Computed values

crystal, case, method, remark, isotropic value of the ⁶⁷Zn hyperfine A tensor [MHz], smallest-magnitude principal value of the ⁶⁷Zn hyperfine tensor [MHz], intermediate-magnitude principal value of the ⁶⁷Zn hyperfine tensor [MHz], principal value of A(⁶⁷Zn) with the largest magnitude [MHz]
a-Ga-Zn-O (cation ratio Ga:Zn = 1:5), "Zn atom (neighbours O at 1.93, 1.99, 2.03 and 2.05 Å; nearest metal Zn at 2.79 Å; 2.67 Å from the defect) at an O vacancy holding one H (charge 0; as H on metal; the missing O was bonded to 1 Ga and 2 Zn; nearest metals Zn at 1.8 Å, Zn at 2.1 Å, Zn at 2.7 Å, Ga at 2.7 Å and Zn at 2.8 Å)", LAK on r2SCAN geometries, not checked against measurements; a learned potential made the glass; the isotropic part lacks core polarization; this form is never the stable one in HSE06, 14.0, 12.9, 14.0, 15.2